Calculated properties

Formula  System  Method  Remark  Result
homogeneous gas reaction in which SiBr4 and TiCl4 swap ligands to yield SiBr3Cl and TiBrCl3  -  ωB97M-V//ωB97X-D3(BJ)  not checked against measurements  enthalpy barrier at 298 K with respect to the free reactants on the singlet potential energy surface 121.0 kJ/mol
gas-phase conversion of Cu(acac) to CuH(CH3O)(acac) by oxidative addition of CH3OH  acac: acetylacetonate  r²SCAN-D4//ωB97X-D3(BJ)  the same calculation in ωB97M-V missed its lab check on activation energies  enthalpy barrier at 298 K with respect to the free reactants on the singlet potential energy surface 21.4 kJ/mol
gas-phase addition MoO2(acac)2 + HI -> MoO(acac)2(OH)I, where acac is acetylacetonate  acac: acetylacetonate  PW6B95-D3(BJ)//ωB97X-D3(BJ)  not checked against measurements  enthalpy barrier at 298 K with respect to the free reactants on the singlet potential energy surface 50.9 kJ/mol
the gas-phase protolysis WF6 + HBr → WBrF5 + HF  -  CCSD(T)//ωB97X-D3(BJ)  the same calculation in ωB97M-V missed its lab check on activation energies; part of the path wasn't followed, so the barrier may be higher; its basis overbinds saddles with such heavy atoms, so the barrier is probably too low  enthalpy barrier at 298 K with respect to the free reactants on the singlet potential energy surface 110.1 kJ/mol
gas-phase protolysis Pt(CH3)3Cp + CH3C(O)OH → Pt(CH3C(O)O)(CH3)2Cp + CH4  -  r²SCAN-D4//ωB97X-D3(BJ)  the same calculation in ωB97M-V missed its lab check on activation energies  enthalpy barrier at 298 K with respect to the free reactants on the singlet potential energy surface 89.7 kJ/mol
Co(acac)2(g) + Cl(g) → Co(CH3C(O)CHC(CH2)O)(acac)(g) + HCl(g)  acac: acetylacetonate  ωB97M-V//ωB97X-D3(BJ)  this method missed its lab check on activation energies  activation enthalpy at 298 K (from separated reactants, quintet path) -10.4 kJ/mol
homogeneous gas reaction in which SiH2I2 and SiCl(CH3)3 swap ligands to yield SiH2ClI and SiI(CH3)3  -  PW6B95-D3(BJ)//ωB97X-D3(BJ)  not checked against measurements  enthalpy barrier at 298 K with respect to the free reactants on the singlet potential energy surface 156.4 kJ/mol
gas-phase ligand exchange Ti(CH3)2CpCl + Al(CH3)3 → Ti(CH3)3Cp + Al(CH3)2Cl  -  r²SCAN-D4//ωB97X-D3(BJ)  not checked against measurements; the saddle lies below the separated products  enthalpy barrier at 298 K with respect to the free reactants on the singlet potential energy surface -28.0 kJ/mol
protolytic elimination of HI from HfFI3 + HF to form HfF2I2 in the gas phase  -  PBE0-D3(BJ)//ωB97X-D3(BJ)  the same calculation in ωB97M-V missed its lab check on activation energies  enthalpy barrier at 298 K with respect to the free reactants on the singlet potential energy surface -2.0 kJ/mol
protolytic elimination of HF from RuF5 + H2O2 to form Ru(OOH)F4 in the gas phase  -  PW6B95-D3(BJ)//ωB97X-D3(BJ) (ωB97X-V for some structures)  the same calculation in ωB97M-V missed its lab check on activation energies  quartet-path enthalpy barrier at 298 K measured from the separated reactants -25.6 kJ/mol
the gas-phase ligand exchange TaH3Cp2 + SiH3N(CH3)2 → TaH2(N(CH3)2)Cp2 + SiH4  -  r²SCAN-D4//ωB97X-D3(BJ)  not checked against measurements  enthalpy barrier at 298 K with respect to the free reactants on the singlet potential energy surface 130.9 kJ/mol
insertion channel of the gas-phase SiHCl + GeH4 reaction leading to GeH3SiH2Cl  -  CCSD(T)//ωB97X-D3(BJ)  the same calculation in ωB97M-V missed its lab check on activation energies; a lower saddle may exist; its basis overbinds saddles with such heavy atoms, so the barrier is probably too low  enthalpy barrier at 298 K with respect to the free reactants on the singlet potential energy surface 15.7 kJ/mol
the gas-phase protolysis NbCp(CO)4 + HCl → NbCl(CO)4 + CpH  -  r²SCAN-D4//ωB97X-D3(BJ)  the same calculation in ωB97M-V missed its lab check on activation energies; a lower saddle may exist  enthalpy barrier at 298 K with respect to the free reactants on the singlet potential energy surface 128.4 kJ/mol
the gas-phase protolysis Mo(CH3O)Cl4 + CH3OH → Mo(CH3O)2Cl3 + HCl  -  PW6B95-D3(BJ)//ωB97X-D3(BJ)  the same calculation in ωB97M-V missed its lab check on activation energies  enthalpy of the doublet transition state relative to the separated reactants at 298 K -11.1 kJ/mol
the gas-phase protolysis GaH2(CH3) + H2 → GaH3 + CH4  -  PBE0-D3(BJ)//ωB97X-D3(BJ)  the same calculation in ωB97M-V missed its lab check on activation energies  enthalpy barrier at 298 K with respect to the free reactants on the singlet potential energy surface 114.7 kJ/mol
the gas-phase oxidative addition CoH(PF3)3 + CH3CH2I → CoH(C2H5)I(PF3)3  -  r²SCAN-D4//ωB97X-D3(BJ)  the same calculation in ωB97M-V missed its lab check on activation energies; backside and radical paths weren't searched  enthalpy barrier at 298 K with respect to the free reactants on the singlet potential energy surface 14.0 kJ/mol
protolytic elimination of CH4 from Al(CH3)3 + CH3CH2OH to form Al(CH3CH2O)(CH3)2 in the gas phase  -  PW6B95-D3(BJ)//ωB97X-D3(BJ)  the same calculation in ωB97M-V missed its lab check on activation energies  enthalpy barrier at 298 K with respect to the free reactants on the singlet potential energy surface -22.5 kJ/mol
the gas-phase ligand exchange SiH(N(CH3)2)3 + Zn(C2H5)2 → SiH(CH2CH3)(N(CH3)2)2 + Zn(N(CH3)2)(C2H5)  -  PBE0-D3(BJ)//ωB97X-D3(BJ)  not checked against measurements  enthalpy barrier at 298 K with respect to the free reactants on the singlet potential energy surface 80.9 kJ/mol
the gas-phase protolysis WO2Cl2 + CH3CH(CH3)OH → WO2(CH3CH(CH3)O)Cl + HCl  -  CCSD(T)//ωB97X-D3(BJ)  the same calculation in ωB97M-V missed its lab check on activation energies; its basis overbinds saddles with such heavy atoms, so the barrier is probably too low  enthalpy barrier at 298 K with respect to the free reactants on the singlet potential energy surface 5.2 kJ/mol
the gas-phase silylation CuI + SiHCl3 → Cu(SiCl3) + HI  -  PBE0-D3(BJ)//ωB97X-D3(BJ)  not checked against measurements; the saddle lies below the separated products  enthalpy barrier at 298 K with respect to the free reactants on the singlet potential energy surface 58.1 kJ/mol
protolytic elimination of HF from Ru(CH3O)F4 + CH3OH to form Ru(CH3O)2F3 in the gas phase  -  r²SCAN-D4//ωB97X-D3(BJ)  the same calculation in ωB97M-V missed its lab check on activation energies; the saddle lies below the separated products; spin-contaminated  enthalpy of the doublet transition state relative to the separated reactants at 298 K -29.1 kJ/mol
protolytic cleavage of a ligand from MoI4 by CH3CH(CH3)OH yielding Mo(CH3CH(CH3)O)I3 and HI in the gas phase  -  r²SCAN-D4//ωB97X-D3(BJ)  the same calculation in ωB97M-V missed its lab check on activation energies  Δ‡H at 298 K (triplet PES, referenced to separated reactants) 16.2 kJ/mol
insertion channel of the gas-phase SiCl2 + Nb(CH3)3Cl2 reaction leading to Nb(SiCl2CH3)(CH3)2Cl2  -  CCSD(T)//ωB97X-D3(BJ)  the same calculation in ωB97M-V missed its lab check on activation energies; a lower saddle may exist; its basis overbinds saddles with such heavy atoms, so the barrier is probably too low  enthalpy barrier at 298 K with respect to the free reactants on the singlet potential energy surface 12.0 kJ/mol
gas-phase protonolysis Al(CH3CH(CH3)O)(CH3)2 + N2H4 → Al(CH3CH(CH3)O)(NH2NH)(CH3) + CH4  -  PW6B95-D3(BJ)//ωB97X-D3(BJ)  the same calculation in ωB97M-V missed its lab check on activation energies  enthalpy barrier at 298 K with respect to the free reactants on the singlet potential energy surface 21.1 kJ/mol
the gas-phase protolysis GeH4 + CH3SH → GeH3SCH3 + H2  -  ωB97M-V//ωB97X-D3(BJ)  this method missed its lab check on activation energies  enthalpy barrier at 298 K with respect to the free reactants on the singlet potential energy surface 217.1 kJ/mol
gas-phase reaction between Ga(CH3)3 and NH2 yielding Ga(CH2)(CH3)2 and NH3 by abstraction  -  ωB97M-V//ωB97X-D3(BJ)  this method missed its lab check on activation energies  enthalpy of the doublet transition state relative to the separated reactants at 298 K 14.6 kJ/mol
gas-phase protolysis Pt(MeCp)(CH3)3 + (CH3)2NNH2 → Pt(CH3N(CH3)NH)(MeCp)(CH3)2 + CH4  -  r²SCAN-D4//ωB97X-D3(BJ)  the same calculation in ωB97M-V missed its lab check on activation energies  enthalpy barrier at 298 K with respect to the free reactants on the singlet potential energy surface 164.2 kJ/mol
gas-phase reaction between Ti(CH3)Cl3 and SiCl3 yielding Ti(CH3)Cl2 and SiCl4 by abstraction  -  ωB97M-V//ωB97X-D3(BJ)  this method missed its lab check on activation energies  enthalpy of the doublet transition state relative to the separated reactants at 298 K 3.1 kJ/mol
protolytic cleavage of a ligand from GaF3 by CH3C(O)OH yielding Ga(CH3C(O)O)F2 and HF in the gas phase  -  CCSD(T)//ωB97X-D3(BJ)  the same calculation in ωB97M-V missed its lab check on activation energies; the saddle lies below the separated products; its basis overbinds saddles with such heavy atoms, so the barrier is probably too low  enthalpy barrier at 298 K with respect to the free reactants on the singlet potential energy surface -74.4 kJ/mol
gas-phase oxidative addition of CH4 to CoCl2 to form CoH(CH3)Cl2  -  PW6B95-D3(BJ)//ωB97X-D3(BJ)  the same calculation in ωB97M-V missed its lab check on activation energies  enthalpy of the doublet transition state relative to the separated reactants at 298 K 225.2 kJ/mol
gas-phase oxidative addition Rh(MeCp) + CH3OH → RhH(CH3O)(MeCp)  -  r²SCAN-D4//ωB97X-D3(BJ)  the same calculation in ωB97M-V missed its lab check on activation energies  enthalpy barrier at 298 K with respect to the free reactants on the singlet potential energy surface -47.9 kJ/mol
abstraction reaction Ga(C2H5)3 + Br → Ga(C2H4)(C2H5)2 + HBr in the gas phase  -  PW6B95-D3(BJ)//ωB97X-D3(BJ)  the same calculation in ωB97M-V missed its lab check on activation energies; the saddle lies below the separated products  enthalpy of the doublet transition state relative to the separated reactants at 298 K -8.5 kJ/mol